Calculated properties

ScAsS2 (No. 15) was studied in LAK (remark: doubtful: it includes the strain energy of another functional's geometry), where its ΔEf equals -1.10 eV per atom.
Ti8Pd (No. 139) was studied in DFT (r2SCAN), where its ΔEf equals -0.08 eV per atom.
Within RPA@r2SCAN, ZnAl2ZrN4 (No. 6) is found to have a ΔEf of -1.18 eV per atom.
Within DFT (PBEsol), CaBiS2Cl (C2/m) is found to have a ΔEf of -1.36 eV per atom.